* clean RuAl(110), surface Ru atom (bonded to H, 6 Al and 4 Ru; 0.1 Å above the adsorbate-free surface's top heavy atom) beside reacted SiH(NMe2)3 (split into C6H18N3Si (on Ru) and H (on Ru)), coverage 1.00 per nm²: RPBE ΔSCF on r²SCAN+rVV10 geometries (remark: its lab check passed, but had no case like this; its calibration, in a metal, may not carry over; other products may be lower) BE(Ru 3d5/2) relative to the Fermi edge with single-line experimental calibration 278.61 eV
* aqueous cleavage of the Si-O bond of SiF3-OSO2OH (a cluster model of SiO2 in sulfuric acid) by H3PO4, 3 further explicit waters, etchant at 1 mol/L, associative path: ωB97M-V/C-PCM//B3LYP-D4 (remark: this method missed its lab check; the change with temperature is unreliable) log₁₀(k_TST/s⁻¹) per bond (80 °C, [etchant] = 1 M) 7.2, log₁₀(k_TST/s⁻¹) per bond (160 °C, [etchant] = 1 M) 8.4
* gas-phase reaction SiH3I → SiH2I + H: ωB97M-V//PBE0-D3(BJ) DH_298 (bond dissociation enthalpy) 377.5 kJ mol⁻¹, Gibbs free energy of reaction at 298 K and 1 bar 340 kJ mol⁻¹, Gibbs free energy of reaction at 500 K and 1 bar 314 kJ mol⁻¹, Gibbs free energy of reaction at 700 K and 1 bar 287 kJ mol⁻¹
* wurtzite Al0.67Sc0.33N(0001) film sandwiched between N-terminated VN(111) electrodes under short-circuit conditions, 8 cation planes thick, ordered alloy with zigzag chains of the rarer cation, rock-salt VN strained to fit the film, abrupt single-domain model, planes counted from the interface that the polarization points away from: r²SCAN+rVV10 (remark: not checked against measurements; an electrode reconstructed) polar cation–anion offset (out of plane, cation plane no. 1) 0.39 Å, polar cation–anion offset (out of plane, cation plane no. 2) 0.50 Å, polar cation–anion offset (out of plane, cation plane no. 3) 0.50 Å, polar cation–anion offset (out of plane, cation plane no. 4) 0.50 Å, polar cation–anion offset (out of plane, cation plane no. 5) 0.50 Å, polar cation–anion offset (out of plane, cation plane no. 6) 0.48 Å
* HF-mediated B–O bond cleavage of [BF(OH)2-OH]⁻ in water, 3 further explicit waters, etchant at 1 mol/L, dissociative path: ωB97M-V/SMD//B3LYP-D4 (remark: this method missed its lab check; the change with temperature is unreliable) free energy of activation ΔG_act (80 °C, max. rise from reactants or any prior minimum) 36.7 kJ mol⁻¹, log₁₀(k_TST/s⁻¹) per bond (80 °C, [etchant] = 1 M) 7.4
* an extra Ge atom in amorphous SiO2, charge +2, Fermi level at mid-gap, mean over cells' lowest sites: r2SCAN meta-GGA (remark: not checked against measurements; a learned potential made the glass) formation energy in the Ge-rich limit (bulk Ge reference) 3.87 eV, solution energy with a gas-phase Ge atom as reference -0.01 eV
* c-elemental silicon, Fe-H pair (Fe_i–H_i), net spin 3 μB at charge +2 and 2 μB at charge +1, in a metastable form at charge +2: HSE06 hybrid DFT (remark: such energies were too low in their lab check) vertical optical emission energy, conduction band to defect, charge +2 before capture 0.81 eV, vertical optical ionization energy, hole to the valence band, initial charge state +2 0.33 eV
* a free-standing (001) film of 6 cation layers cut from tetragonal (P42/nmc) ZrO2, indexed on a 3.6 × 3.6 × 5.2 Å cell, at +3% biaxial strain, bare, held to its symmetry: r²SCAN+rVV10 (remark: not checked against measurements; keeps its phase only while its symmetry is held) average bond length in cation layer 1 from the surface (averaged over both surfaces) 2.076 Å, average bond length in cation layer 2 from the surface (averaged over both surfaces) 2.138 Å, average bond length in cation layer 3 from the surface (averaged over both surfaces) 2.161 Å
* amorphous InGaZnO4, O atom (bonded to 1 In, 1 Ga and 1 Zn at 1.80 to 2.10 Å), defect-free, quenched sample 3: r²SCAN with semicore states (remark: such values missed their lab check; a learned potential made the glass) oxygen-17 quadrupolar coupling C_Q 5.50 MHz
* Bi2Ir2O7 (bismuth iridate) [Fd-3m], r2SCAN structure: r²SCAN + SOC + Boltzmann transport with a constant mean free path (remark: not checked against measurements) transverse orbital magnetoresistance ratio averaged over three axes for field times mean free path of 100 T nm 2.1 %, transverse orbital magnetoresistance ratio averaged over three axes for field times mean free path of 1000 T nm 41 %, longitudinal orbital MR (three-axis average, field × mean free path = 100 T nm) 0.44 %, longitudinal orbital MR (three-axis average, field × mean free path = 1000 T nm) 7.5 %
* the gas-phase reaction Zr(OtBu)4 + HF → ZrF(OtBu)3 + tBuOH: ωB97M(2)//PBE0-D3(BJ) (remark: not checked against measurements; the saddle lies below the separated products; the reactants first form a complex; the barrier from the reactants' complex may be much higher) single-step enthalpy of the transition state relative to separated reactants at 298 K -44.1 kJ mol⁻¹
* 3C-gallium monophosphide, missing P atom (VP), charge -2, spin 1/2, about C2 symmetry, nucleus: P with 4 Ga at 2.34 to 2.39 Å, 4.49 Å from the atom with the most spin, mean of 2 alike: HSE06 hybrid DFT (remark: this charge is never the stable one; the isotropic part lacks core polarization) ³¹P A-tensor principal component of least magnitude 58.4 MHz, intermediate-magnitude principal value of the ³¹P hyperfine tensor 59.6 MHz, ³¹P A-tensor principal component of greatest magnitude 82.3 MHz
* β-trisilicon tetranitride, Ge at the N position (GeN), on the N site with 3 Si neighbours at a mean 1.73 Å, net spin 0 μB at charge +1 and 1 μB at charge 0: DD-r²SCAN (remark: one charge is never the lowest (negative U); such values missed their lab check) vertical optical emission energy, conduction band to defect, charge +1 before capture 1.51 eV, vertical photoionization energy for electron emission from charge state 0 4.08 eV, vertical PL energy, valence band hole captured by the defect at q = 0 2.88 eV, vertical optical ionization energy, hole to the valence band, initial charge state +1 5.44 eV
* Al(acac)(CH3)2 adsorbed on Al-terminated θ-CuAl2(001), acac: acetylacetonate: rev-vdW-DF2 shortest interfacial C–Al bond, adsorbate C to surface Al 2.14 Å, shortest interfacial O–Al bond, adsorbate O to surface Al 1.89 Å, d(Al–C) in the adsorbate 1.97 Å, longest intra-adsorbate C-C bond length 1.53 Å, longest intra-adsorbate Al-O bond length 1.92 Å, longest intra-adsorbate C-O bond length 1.49 Å
* gas-phase reaction RhCp(cod) → RhCp + cod, cod: 1,5-cyclooctadiene: a collision-limit estimate on PBE0-D3(BJ) (remark: not checked against measurements) common logarithm of an upper bound on the high-pressure-limit rate constant in s⁻¹ at 200 °C -18.7, common logarithm of an upper bound on the high-pressure-limit rate constant in s⁻¹ at 300 °C -11.9, common logarithm of an upper bound on the high-pressure-limit rate constant in s⁻¹ at 400 °C -7.1
* gas-phase ion-pair formation e⁻ + Cu(acac)2 → Cu(acac)⁺ + acac⁻ + e⁻, acac: acetylacetonato: ωB97M-V//ωB97X-D3(BJ) (remark: not checked against measurements) thermodynamic energy threshold E_thr at 0 K 8.05 eV
* aqueous [Co(OH)2(H2O)4]⁺, octahedral, singlet: B3LYP-D4/C-PCM with no outer waters cobalt–hydroxide bond length 1.843 Å, distance from Co to the nearest coordinated water oxygen 1.939 Å, maximum Co–O distance to coordinated water 2.000 Å
* rearranged, initially bare m-HfO2(001) slab with O replaced at an areal density of 2.8 nm⁻² by 2 Cl per O, removal of one surface atom as HfCl4(g), 1.05 nm² cell: rev-vdW-DF2//r²SCAN+rVV10 (remark: not checked against measurements; a rebuilt layer, which a real surface needn't reach; an upper bound) energy cost of removal at the easiest site found, with any ligands abstracted from the surface 4.27 eV
* Si(CH3)3(OC(CH3)(CHC(CH3)(O))) adsorbate on the (111) surface of nickel: RPBE//rev-vdW-DF2 (remark: the same calculation in rev-vdW-DF2 missed its lab check) adsorption energy E_ads (negative = bound) 0.66 eV, E_f (vs. CH4(g), H2O(g), SiH4(g), H2(g)) 7.73 eV
* additional silver atom in the amorphous Ru80P20 matrix, relaxed from the largest voids, mean over sites: r2SCAN meta-GGA (remark: this method missed its lab check; a learned potential made the glass; single hops understate the barrier to diffusion) energy barrier of the most facile single hop 1.73 eV
* clean TiN(100), reaction Ru(tmm)(CO)3 → Ru(tmm)(CO)2* + CO* (Ru(tmm)(CO)3 = tricarbonyl(trimethylenemethane)ruthenium) at a full inhibitor layer of 3-hexyne (bound by hexyne → C6H9* + ½ H2; 2.8 per nm²), 1.78 nm² cell: r²SCAN+rVV10 (remark: not checked against measurements; from a constrained structure, not a true saddle) apparent activation energy relative to the separated reactants 1.07 eV, shift of the transition-state energy by the inhibitor, inhibited less uninhibited surface, each at its best site 1.84 eV
* gaseous Al(CH3O)Cl2, 10 Pa in 100 Pa of N2: unimolecular rate theory on ωB97M-V//PBE0-D3(BJ) (remark: this method missed its lab check on main-group rates) log10 k_uni (k_uni in s⁻¹, summed over all one-step decomposition channels) at 100 °C -12.9, log10 k_uni (k_uni in s⁻¹, summed over all one-step decomposition channels) at 200 °C -7.4, log10 k_uni (k_uni in s⁻¹, summed over all one-step decomposition channels) at 300 °C -3.8, log10 k_uni (k_uni in s⁻¹, summed over all one-step decomposition channels) at 400 °C -1.3, decomposition temperature at a total one-step unimolecular rate of 0.01 s⁻¹ 365 °C
* dissociation of an isolated ZrCl4(CO) molecule into ZrCl3(CO) and Cl⁻ upon capture of a free electron: PBE0-D3(BJ)//ωB97X-D3(BJ) (remark: not checked against measurements) thermodynamic energy threshold E_thr at 0 K 0.80 eV
* the gas-phase reaction BH2(NiPr2) → BH2(NHiPr) + propene: ωB97M-V//PBE0-D3(BJ) (remark: not checked against measurements) single-step barrier height in enthalpy at 298 K 345.6 kJ mol⁻¹, single-step barrier height in Gibbs free energy at 298 K and 1 bar 339 kJ mol⁻¹, single-step barrier height in Gibbs free energy at 500 K and 1 bar 335 kJ mol⁻¹, single-step barrier height in Gibbs free energy at 700 K and 1 bar 331 kJ mol⁻¹